When a vanadium atom occupying a zinc lattice site in cubic zinc sulfide (M_tot = 2 μ_B at q = +1, M_tot = 3 μ_B at q = 0) is calculated with r2SCAN meta-GGA (remark: this method missed its lab check), the donor level (+/0) above E_v is 1.50 eV and the donor level (+/0) below E_c is 1.21 eV.

When the etch reaction CdF2(s) + 2 HNMe2(g) → Cd(NMe2)2(g) + 2 HF(g) of CdF2 bulk phase [Fm-3m] is calculated with rev-vdW-DF2//r²SCAN+rVV10 (remark: only r2SCAN+rVV10 has a lab check's verdict), the overall energy of reaction per atom etched is 3.72 eV.

When the Vac_O defect in alpha-quartz germanium dioxide (M_tot = 0 μ_B at q = +2, M_tot = 1 μ_B at q = +1) is calculated with HISS + one-dimensional multiphonon theory with HSE06 coupling (remark: one charge is never the lowest (negative U); one vibration describes it poorly; an unsure charge correction; the carrier changes its orbital on the way; from an extrapolated curve; other routes probably dominate; such values missed their lab check badly, and real capture can be far faster), the direct non-radiative multiphonon capture cross-section for electrons at 300 K, defect initially in charge state +2 is 5.6e-18 cm².

We ran r²SCAN molecular dynamics on one impact of a neutral 35 eV Ar atom on bare amorphous Al2O3 (normal incidence, aimed 0.1 Å from the highest Al atom, along a line passing 0.10 Å from Al 0.5 Å below the top and 1.69 Å from O at the top, slab at 0 K) (remark: not checked against measurements; one trajectory, not a mean; a learned potential made the glass) and found that its kinetic energy of the scattered Ar is 1.37 eV, its reflected Ar energy as a percentage of its incident energy is 3.9 %, its Ar reflection angle (from the surface normal) is 55 deg and its scattering angle of reflected Ar relative to the incident direction is 125 deg.